DFT results

quartz (silicon(IV) oxide) (#154), Al(Si)-C(O) pair, C1-symmetric defect with net charge +1
functional: PBEsol at r2SCAN's lattice
carbon–oxygen bond distance in the defect center: 1.286 Å

amorphous Si3N4 with 4.3 NH2 and 4.3 NH per nm², C atom (in CO; bonded to O, and to N and Si of the surface) of reacted CO (inserted into a surface Si-N bond), coverage 0.86 per nm²
functional: r2SCAN+rVV10
remark: one small patch, and a learned potential made the glass; the surface is metastable, as it has a lower form; other products may be lower
d(C–O): 1.23 Å
adsorbate–surface C–N bond length: 1.37 Å
adsorbate–surface C–Si bond length: 1.91 Å
height h above the top non-H atom of the adsorbate-free slab: -0.5 Å

hydroxylated monoclinic HfO2(001), with 7.6 bridging OH per nm², C atom (in C5H7O2; bonded to O and 2 C; one of 2 alike) of reacted acetylacetone (enol) (split into C5H7O2 (on Hf) and H (on O)), coverage 0.95 per nm²
functional: r2SCAN+rVV10
remark: other products may be lower
d(C–O): 1.26 Å
min. C-C bond distance: 1.41 Å
max. C-C bond distance: 1.51 Å
height h above the top non-H atom of the adsorbate-free slab: 3.1 Å